Mg/Si co-substituted wurtzite GaN with cation-site fractions of 16.7% Mg and 16.7% Si, (0001) epitaxial film, -2% biaxial strain, alloy modeled by one Ga32Mg8Si8N48 SQS
functional: r2SCAN+rVV10
remark: not checked against measurements
piezoelectric coupling coefficient kt^2: 1.1 %

clean (110) facet of rutile-structured TiO2, top Ti atom (originally bonded to 5 O) carrying 3 OCH3 (the surface has 3 H on its O atoms), 1.15 nm² surface cell
functional: r2SCAN+rVV10
remark: a state may be metastable; sensitive to the slab's thickness
net Bader charge on the Ti atom: 2.33 e
total Bader charge of the ligands: -1.65 e
Δz(Ti), outward positive: 2.18 angstrom
minimum bond length of the Ti atom to the surface: 1.97 angstrom
remaining surface coordination of the Ti atom, ligands excluded: 3

cubic C in #227, substitutional F atom, q = +2, 1 unpaired spin, defect density 1e20 cm⁻³, without phonon-carrier scattering
functional: PBEsol (partly with r2SCAN force constants) + T-matrix and Boltzmann transport
remark: the same calculation in r2SCAN missed its lab check on dopants that give free carriers; leaves out scattering by the defect's spin or reorientation; from a small supercell, whose images affect the defect strongly; rough, as a distortion around the defect is nearly unstable; rough, as it relaxed to another structure than r2SCAN's; that move may be an artifact of one k-point
κ_lat at room temperature with the defects modeled as pure mass disorder: 1630 W/(m·K)
κL (300 K, defect IFC perturbation only): 668 W/(m·K)

OSG (SiCOH) with one methyl group per three Si atoms (modeled as Si30C10O55H30), reaction Si-CH3 + HF → Si-F + CH4 of one molecule with one Si-CH3 bond, one representative site, d(Si–C) = 1.83 Å, attacked Si bound to 3 O + 1 C, leaving C to 3 H + 1 Si, ∠Si–C–X = 110°, 110°, 112°
functional: transition-state theory on r2SCAN+rVV10
remark: not checked against measurements; the glass is a bond-switching model; may be several orders of magnitude too high; no tunnelling or back reaction
lg k at 25 °C (rate constant k in s⁻¹, reactant molecule already beside the bond): -17.4
decadic logarithm of the rate in s⁻¹, normalised per bond, with the dissolved molecules in equilibrium with 1 bar of gas at 25 °C: -17.6

gas-phase abstraction CuCl + H → Cu + HCl
functional: transition-state theory with Eckart tunneling on ωB97M-V//ωB97X-D3(BJ)
remark: not checked against measurements; in ωB97M-V at 300 °C it's limited by collisions, so only an upper bound; overstated, as the saddle lies below the reactants
log₁₀ reaction probability per collision (100 °C, high-pressure limit): 0.0
log₁₀ reaction probability per collision (200 °C, high-pressure limit): 0.0
log₁₀ reaction probability per collision (300 °C, high-pressure limit): -0.1
log₁₀ reaction probability per collision (400 °C, high-pressure limit): -0.1

Al-doped m-HfO2 (P21/c), 6.25 cat% Al, with 1.56% compensating O vacancies, in-plane lattice fixed to the polar phase's (001) plane at 0% biaxial strain, most stable orientation of this phase, one Hf30Al2O63 special quasirandom structure
functional: PBEsol
remark: not checked against measurements
energy relative to the polar orthorhombic Pca2_1 film: -46.5 meV per formula unit

gaseous GaCl2(Me-amd), name: dichloro(N,N'-dimethylacetamidinato)gallium
functional: ωB97X-D3(BJ)
zero-point vibrational energy (ZPVE): 3.680 eV

gaseous V(NHMe)4
functional: PBE0-D3(BJ)
V-N bond length (central atom to ligand): 1.850 angstrom
IAO partial charge of the central V atom: 1.33 e
QTAIM charge on the central V: 1.98 e

gas-phase reaction SeMeF → SeMe + F
functional: a collision-limit estimate on ωB97M(2)//PBE0-D3(BJ)
remark: not checked against measurements
common logarithm of an upper bound on the high-pressure-limit rate constant in s⁻¹ at 200 °C: -21.0
common logarithm of an upper bound on the high-pressure-limit rate constant in s⁻¹ at 300 °C: -14.5
common logarithm of an upper bound on the high-pressure-limit rate constant in s⁻¹ at 400 °C: -9.9

C6H5NH2 on clean Mo(110), non-dissociative adsorption, θ = 0.89 nm⁻²
functional: rev-vdW-DF2
remark: the same calculation in r2SCAN+rVV10 missed its lab check
adsorption energy (negative if bound): -3.16 eV

trigonal YOF, Ru interstitial defect, each chemical potential set to the energy per atom of the pure element
functional: HSE06
remark: a lower state may be missing; an unsure finite-size correction; a hybrid suits this metal reservoir poorly; not checked against measurements
defect formation energy ΔHD,q (q = +5, EF = EV): -5.08 eV

Σ21[-111](541) symmetrical tilt grain boundary in face-centered cubic iridium
functional: RPBE
remark: not checked against measurements; the work of separation may be too high; may not be converged
ideal work of separation: 3.56 J/m²

gaseous chlorodiethylaluminium (AlEt2Cl), Al atom (bonded to 2 C and Cl), free gas-phase molecule
functional: r2SCAN ΔSCF on r2SCAN+rVV10 geometries
remark: its lab check passed, but lacked some of these elements
Al 2p3/2 chemical shift referenced to the aluminum atom bonded to 3 Cl in the free AlCl3 molecule: -2.54 eV
ΔBE_initial(Al 2p3/2) vs. Al bonded to 3 Cl in AlCl3(g): -2.43 eV
final-state relaxation contribution to the Al 2p3/2 chemical shift from aluminum bonded to 3 chlorine atoms in the free AlCl3 molecule: -0.11 eV

4H-SiC(11-20) with H on all other sites, reaction C3H8(g) → CH(CH3)2* + H* (dissociative adsorption; CH(CH3)2 goes to the Si atom and H to the C atom) at two bonded surface atoms (bare Si and bare C), 1.07 nm² surface cell
functional: HSE06-D3(BJ)//r2SCAN+rVV10
remark: not checked against measurements
E_ads before reaction (negative = bound): -0.49 eV
product energy referenced to the separated reactants: -2.54 eV

clean monoclinic HfO2(-111), ordered monolayer of the amine C12H27N (R-NH2 → RNH2*, R = dodecyl), 2.29 molecules/nm², 1 per cell
functional: rev-vdW-DF2
remark: this kind of calculation missed its lab check; such changes were mostly too negative
ΔWF upon coating (vacuum-level offset, band bending not included): -1.70 eV

the aqueous cleavage of the Ge-H bond of GeH(SiH3)(OH)-H (a cluster model of SiGe) by F⁻, 3 further explicit waters, etchant at 1 mol/L, associative path
functional: ωB97M-V/C-PCM//B3LYP-D4
remark: this method missed its lab check; rough, as its top isn't a saddle; ωB97M-V's barriers for Ge and SiGe are far above those from measured etch rates
ΔG‡ at 25 °C (maximum rise in G from the reactants or any prior minimum): 143.2 kJ mol⁻¹
log10 of the pseudo-first-order Eyring rate constant per bond in s⁻¹ at 25 °C and 1 mol/L etchant: -12.3

Li/Al co-substituted wurtzite ZnO with cation-site fractions of 8.33% Li and 8.33% Al, σ = 0, monodomain, single SQS configuration, Zn40Li4Al4O48
functional: r2SCAN+rVV10
remark: not checked against measurements
elastic modulus C11: 199 GPa
elastic modulus C12: 119 GPa
elastic modulus C13: 102 GPa
elastic modulus C33: 194 GPa
elastic modulus C44: 38 GPa

the gas-phase ion-pair formation e⁻ + GeOF → GeO⁺ + F⁻ + e⁻
functional: PBE0-D3(BJ)//ωB97X-D3(BJ)
remark: not checked against measurements
reaction threshold energy from thermochemistry at 0 K: 10.17 eV

Ni2Ge in Pnma, r2SCAN structure, axes b < a < c
functional: HSE06
ρλ along the a axis at constant λ: 11.3 ×10⁻¹⁶ Ω m²
resistivity–mean free path product for transport along b, constant-λ approximation: 12.4 ×10⁻¹⁶ Ω m²
resistivity–mean free path product for transport along c, constant-λ approximation: 13.9 ×10⁻¹⁶ Ω m²
product of bulk resistivity and electron mean free path ρ0λ (constant λ, conductivity averaged over directions): 12.5 ×10⁻¹⁶ Ω m²

aqueous conversion of [MoO2(C6H4O2)(OH)(H2O)]⁻ (distorted octahedral, singlet, ligand bound by 2 phenolic O) to [MoO2(C6H4O2)(OH)]⁻ (square pyramidal, singlet, ligand bound by 2 phenolic O), balanced by liquid water; ligand, in any protonation state: catecholate
functional: LC-ωPBE-D3(BJ)/SMD//B3LYP-D4 with no outer waters
remark: not checked against measurements
standard Gibbs energy difference (products − reactants) at 25 °C: -12.8 kJ mol⁻¹

the gas-phase dissociative electron attachment e⁻ + GaMeF2 → GaMeF + F⁻
functional: B2GP-PLYP-D3(BJ)//ωB97X-D3(BJ)
remark: not checked against measurements
reaction threshold energy from thermochemistry at 0 K: 2.15 eV

CHOH–NiSi(010) adsorption system (nickel/silicon surface termination, Miller indices in the b < a < c setting)
functional: rev-vdW-DF2
nearest surface Si distance from adsorbate C: 1.96 angstrom
nearest surface Ni distance from adsorbate O: 2.09 angstrom
C–H bond length in the adsorbate: 1.10 angstrom
C–O bond length in the adsorbate: 1.48 angstrom
O–H bond length in the adsorbate: 0.98 angstrom

a-InGaZnO4 (low density, 5.53 g/cc), In atom (with a share of the trapped electrons; neighbours O at 2.16, 2.23, 2.28 and 2.42 Å; nearest metal In at 2.86 Å; 3.99 Å from the defect) at interstitial H (charge -1; as a hydroxyl; nearest metals Zn at 2.5 Å, Zn at 2.5 Å, In at 2.6 Å, Ga at 2.7 Å and Ga at 2.9 Å)
functional: r2SCAN
remark: a learned potential made the glass; metals trap two of the electrons, and in HSE06 such forms are almost never as stable as charge +1
s-electron gain inside the atomic sphere vs. the same atom with no defect: 0.14

orthorhombic IrSi in #62, O diffusing interstitially
functional: RPBE on rescaled r2SCAN geometries
remark: not checked against measurements; one hop wasn't confirmed by a DFT saddle, so a barrier may be higher
diffusion barrier along [010] without ZPE correction: 0.26 eV
diffusion barrier along [010] with r2SCAN zero-point correction: 0.22 eV